Computed values

compound	space group	case	method	remark	specific surface energy [J/m²]
La5AuSn2	Pbam	(010) surface, 12.8 Å film	r²SCAN+SOC	doubtful: it includes the strain energy of another functional's geometry	0.90
Sc₅Se₄S(1 0 0) surface	I4/m, no. 87	film thickness 8.5 Å	rMS-RPBEl	doubtful: it includes the strain energy of another functional's geometry	0.60
TaMn₂Si(1 1 0) surface	Fm3̄m, no. 225	film thickness 8.2 Å	optB86b-vdW	doubtful: it includes the strain energy of another functional's geometry	2.73
VRhAs(1 0 0) surface	Pnma, no. 62	film thickness 12.1 Å	GGA-PBEsol	doubtful	1.84
BaNiO₂(1 0 0) surface	Cmcm, no. 63	film thickness 8.4 Å	r²SCAN+rVV10	-	1.55
PdAg4Zn5	P4/mmm	(101) surface, 6.0 Å film	LDA	doubtful: it includes the strain energy of another functional's geometry	1.77
TiAlN(1 0 0) surface	I4̄m2, no. 119	film thickness 4.2 Å	LDA	doubtful: it includes the strain energy of another functional's geometry	1.55
AgCu₄Al₃(112̄0) surface	P3m1, no. 156	film thickness 4.1 Å	GGA-PBEsol	-	1.37
NbRh	Pmma	(110) surface, 6.5 Å film	r²SCAN+rVV10	doubtful: it includes the strain energy of another functional's geometry	2.98
Rh₅Ni(1 1 0) surface	P4/mmm, no. 123	film thickness 7.5 Å	vdW-DF2	doubtful: it includes the strain energy of another functional's geometry	1.83
Mn₂AlO₆(101̄0) surface	P3̄1m, no. 162	film thickness 12.2 Å	GGA-PBEsol	-	1.92
NaAcPo₂(112̄0) surface	R3̄m, no. 166	film thickness 9.6 Å	PET-MAD-S 1.6 (machine-learned potential)	-	0.57